DFT results

At the r2SCAN+rVV10 level, a free-standing HfO₂ slab (parent phase: polar orthorhombic Pca21, orientation: (111), cation layers: 5) (polar axis [001], NH₃-covered surfaces (3 NH₃/45 Å² each)) (remark: not checked against measurements) shows a spacing between cation layers 1 and 2 (counted from the polarization's positive face) of 2.875 Å, a spacing between cation layers 2 and 3 (counted from the polarization's positive face) of 2.967 Å, a spacing between cation layers 3 and 4 (counted from the polarization's positive face) of 2.958 Å and a spacing between cation layers 4 and 5 (counted from the polarization's positive face) of 2.937 Å.
According to r2SCAN+rVV10, a substrate-free Hf₀.₅Zr₀.₅O₂ film 10 cation layers thick, cut parallel to the (110) plane of the monoclinic P21/c crystal (bare, with alternating planes of hafnium and zirconium) (remark: not checked against measurements) has a spacing between cation layers 1 and 2 (counted from the face with the higher vacuum level) of 1.262 Å, a spacing between cation layers 2 and 3 (counted from the face with the higher vacuum level) of 2.261 Å, a spacing between cation layers 3 and 4 (counted from the face with the higher vacuum level) of 1.442 Å, a spacing between cation layers 4 and 5 (counted from the face with the higher vacuum level) of 2.148 Å, a spacing between cation layers 5 and 6 (counted from the face with the higher vacuum level) of 1.482 Å and a spacing between cation layers 6 and 7 (counted from the face with the higher vacuum level) of 2.148 Å.
At the r2SCAN+rVV10 level, a free-standing (110) film of 8 cation layers cut from zinc blende (F-43m) AlN (indexed on a 4.4 × 4.4 × 4.4 Å cell, bare) (remark: not checked against measurements) shows a spacing between cation layers 1 and 2 (counted from the surface, mean of both faces) of 1.303 Å, a spacing between cation layers 2 and 3 (counted from the surface, mean of both faces) of 1.603 Å, a spacing between cation layers 3 and 4 (counted from the surface, mean of both faces) of 1.525 Å and a spacing between cation layers 4 and 5 (counted from the surface, mean of both faces) of 1.553 Å.
At the r2SCAN+rVV10 level, a substrate-free ZrO₂ film 6 cation layers thick, cut parallel to the (001) plane of the monoclinic P21/c crystal (bare 2×1 slab) (remark: not checked against measurements) shows a spacing between cation layers 1 and 2 (counted from the surface, mean of both faces) of 2.575 Å, a spacing between cation layers 2 and 3 (counted from the surface, mean of both faces) of 2.649 Å and a spacing between cation layers 3 and 4 (counted from the surface, mean of both faces) of 2.648 Å.
According to r2SCAN+rVV10, a free-standing (11-20) film of 10 cation layers cut from wurtzite (P63mc) GaN (at +2% biaxial strain, bare) (remark: not checked against measurements) has a spacing between cation layers 1 and 2 (counted from the surface, mean of both faces) of 1.293 Å, a spacing between cation layers 2 and 3 (counted from the surface, mean of both faces) of 1.645 Å, a spacing between cation layers 3 and 4 (counted from the surface, mean of both faces) of 1.554 Å, a spacing between cation layers 4 and 5 (counted from the surface, mean of both faces) of 1.579 Å and a spacing between cation layers 5 and 6 (counted from the surface, mean of both faces) of 1.571 Å.
According to r2SCAN+rVV10, the 8-cation-layer unsupported (100) slab of anatase TiO₂ (space group I41/amd) (2×1 cell, with 2 × (O replaced by 2 F) on each face per 72 Å² cell) (remark: not checked against measurements) has a spacing between cation layers 1 and 2 (counted from the surface, mean of both faces) of 1.844 Å, a spacing between cation layers 2 and 3 (counted from the surface, mean of both faces) of 1.949 Å, a spacing between cation layers 3 and 4 (counted from the surface, mean of both faces) of 1.857 Å and a spacing between cation layers 4 and 5 (counted from the surface, mean of both faces) of 1.923 Å.
According to r2SCAN+rVV10, a free-standing wurtzite (P6_3mc) ZnO(101̄0) slab with 6 cation layers (2×1 slab model with a 34 Å² cross section, 5 H₂O added to each of its two faces) (remark: not checked against measurements) has a spacing between cation layers 1 and 2 (counted from the surface, mean of both faces) of 2.796 Å, a spacing between cation layers 2 and 3 (counted from the surface, mean of both faces) of 2.795 Å and a spacing between cation layers 3 and 4 (counted from the surface, mean of both faces) of 2.795 Å.
At the r2SCAN+rVV10 level, a free-standing α-Al₂O₃(0001) thin film (corundum, R3̄c, 8 cation layers) (orientation given for a 4.8 × 4.8 × 13.0 Å bulk cell, each surface carrying 1 adsorbed NH₃ per 20 Å²) (remark: not checked against measurements) shows a spacing between cation layers 1 and 2 (counted from the surface, mean of both faces) of 1.812 Å, a spacing between cation layers 2 and 3 (counted from the surface, mean of both faces) of 2.232 Å, a spacing between cation layers 3 and 4 (counted from the surface, mean of both faces) of 2.166 Å and a spacing between cation layers 4 and 5 (counted from the surface, mean of both faces) of 2.154 Å.